Simulation summary

(001) tetragonal tungsten monoboride surface / r2SCAN meta-GGA / work function Φ 4.6 eV